At the r2SCAN+rVV10 level, a top Al atom (originally bonded to 5 F) carrying 1 I (the surface has 1 F fewer) on α-AlF3 (11-20) surface (simulation cell with a 1.39 nm² cross-section parallel to the surface) shows a Bader charge of the Al atom of 2.56 e, an outward displacement of the Al atom of 0.00 Å, a length of the Al atom's shortest bond to the surface of 1.77 Å and a number of the Al atom's remaining bonds to the surface of 4.